HSE06, on the structure from r2SCAN predicts that rhombohedral K2MgC2O6 (R-3m) has an ion-clamped dielectric constant from the HSE06 hybrid functional of 2.43.
HSE06, on the structure from r2SCAN predicts that LiBi(CO3)2 (P21/m) has an ion-clamped dielectric constant from the HSE06 hybrid functional of 3.45.